First-principles data

With PW91, we obtain for the (100) surface of Na4PdPtAs4 in C2/m (13.6 Å film) an average DOS within approximately ±0.2 eV of the Fermi level of 0.121 states/eV per atom.
With PBE+D4, we obtain for the (001) facet of orthorhombic In<sub>2</sub>B (indium boride) in Pnnm (9.5 Å film) an average DOS within approximately ±0.2 eV of the Fermi level of 0.425 states/eV per atom.
With PBEsol, we obtain for the (100) facet of tetragonal PtGe<sub>4</sub> (platinum germanide) in P4/nbm (12.0 Å film) an average DOS within approximately ±0.2 eV of the Fermi level of 0.445 states/eV per atom.
With r²SCAN, we obtain for the (100) facet of monoclinic Ti-W compound TiW<sub>2</sub> in C2/m (15.7 Å film) an average DOS within approximately ±0.2 eV of the Fermi level of 1.018 states/eV per atom.